First-principles data

[hybrid DFT (HSE06)] cubic In₂O₃, V_In–Hᵢ, charge -1, spin 1/2, on the In site with 6 O at a mean 2.19 Å, about C1 symmetry, nucleus: In with 6 O at 2.09 to 2.21 Å, 2.18 Å from the atom with the most spin (remark: this charge is never the stable one; the isotropic part lacks core polarization): isotropic part of the ¹¹⁵In hyperfine interaction = -103 MHz, b(¹¹⁵In) (A∥ = a + 2b) = -3.01 MHz
[r²SCAN on HSE06 geometries] monoclinic InGaZnO₄ in #10, Al_Ga–V_Zn, Ga and Zn ordered in rows, charge -1, spin 1/2, about C1 symmetry, nucleus: In with 6 O at 2.10 to 2.26 Å, 4.64 Å from the atom with the most spin (remark: this charge is never the stable one; the isotropic part lacks core polarization): isotropic part of the ¹¹⁵In hyperfine interaction = -36.6 MHz, b(¹¹⁵In) (A∥ = a + 2b) = 0.94 MHz